{"formula": "PTO", "sg": "Pm", "case": "In substitutional on Pb, substitution level 1/6", "xc": "LDA", "remark": "doubtful: it includes the strain energy of another functional's geometry", "substitution energy E_sub [eV]": 0.92}